Computed values

pristine α-Fe2O3(01-12), reaction Fe* + Al(CH3)3(g) → [1 Al in Fe's place]* + Fe(CH3)3(g) at a top Fe atom (originally bonded to 5 O), lateral cell area of 1.35 nm² by r²SCAN+rVV10 (remark: not checked against measurements) -> conversion energy ΔE_conv -0.21 eV
cyclo[CH(O)CH2CH2CHCHCH] adsorbed on Mo(110) by rev-vdW-DF2 -> net charge of the adsorbed species by Bader analysis -1.50 e, ΔΦ_ads at an area of 1.12 nm² per adsorbate -0.89 eV, highest harmonic vibrational frequency of the adsorbate 2983 cm⁻¹
Si dangling bond (backed by two Si and one O) with As in place of the Si near the interface of HfO2/SiO2 on Si(001), 0.6 Å deep in Si, interface 1, top SiO2/Si(001) interface by HSE (remark: one site in one model) -> total spin moment in charge state 0 0.00 μB, nearest-neighbor distance of the As atom, to O, charge state 0 1.828 Å, q_IAO(As), charge state 0 0.37 e
wurtzite AlN, point defect S(N) by HSE (remark: a less sure level; may be too shallow; the host's gap may be too narrow; this method missed its lab check) -> (+/0) charge transition level above the VBM 5.31 eV, (+/0) charge transition level below the CBM 0.29 eV
amorphous SiO2 with 4.1 OH per nm², reaction [C4H7O2]* + Ru(tmm)(CO)3 → [C4H7O2]Ru(tmm)(CO)2* + CO (Ru(tmm)(CO)3 = tricarbonyl(trimethylenemethane)ruthenium) at a full inhibitor layer of butanoic acid (bound by nPrCOOH + OH* → C4H7O2* + H2O; 3.4 per nm²), less one molecule per cell,, 1.45 nm² cell, gas at 10 Pa by transition-state theory on r²SCAN+rVV10 (remark: not checked against measurements; an unconfirmed saddle; one patch of a glass that a learned potential made; the separated products may be too high; the slab has a lower form; with estimated vibrations) -> log10(net TOF / s⁻¹) at 150 °C, without competing reactions -15.4, log10(net TOF / s⁻¹) at 250 °C, without competing reactions -12.8, log10(net TOF / s⁻¹) at 350 °C, without competing reactions -11.0
low-density a-InGaZnO4 model with ρ = 4.75 g·cm⁻³, O atom (of a hydroxyl; neighbours Ga at 1.94 Å (which has 4 O), Zn at 2.07 Å (4 O), Zn at 2.44 Å (5 O); H at 0.990 Å; 0.99 Å from the defect) at interstitial H (charge -1; as a hydroxyl; nearest metals Ga at 2.4 Å, Ga at 2.5 Å, Zn at 2.5 Å, Zn at 3.2 Å and In at 3.4 Å) by r²SCAN (remark: not checked against measurements; a learned potential made the glass; metals trap two of the electrons, and in HSE06 such forms are almost never as stable as charge +1; includes a lasting rearrangement of the glass; without the cell's charged background, about 0.2 eV higher per unit of positive charge; with the core hole its sign may differ) -> O 1s binding energy shift in the initial-state approximation, relative to the O mean in the pristine film 1.11 eV, initial-state contribution to the O 1s binding energy shift, referenced to the same atom with no defect present 1.62 eV
clean Si(001)-2×1, with its top layer of Sb, reaction In (adatom) + Sb (top layer) → In (top layer) + Sb (adatom) (incorporation of an adatom), periodic cell with a 2.36 nm² cross section by HSE06-D3(BJ)//r²SCAN+rVV10 (remark: its k-points omit Γ, so the gap may be too wide) -> calculated gap of the thin slab with its surface states (with In in the top layer, and the Sb atom that it displaced as an adatom nearby) 1.09 eV, highest occupied level of the slab (with In in the top layer, and the Sb atom that it displaced as an adatom nearby, relative to vacuum) -5.29 eV, lowest unoccupied level of the slab (with In in the top layer, and the Sb atom that it displaced as an adatom nearby, relative to vacuum) -4.20 eV
W substituting for Al at the Σ3 (111)[1-10] symmetric tilt grain boundary in NiAl with the CsCl structure, lowest-energy site, one solute atom per 0.57 nm² by r²SCAN -> solute-to-nearest-Ni distance for the W solute 2.57 Å, solute-to-nearest-Al distance for the W solute 2.94 Å, Bader charge on the W solute atom 0.54 e, μ_Hirshfeld(W solute) 0.00 μB, Voronoi volume of the W solute 13.8 Å3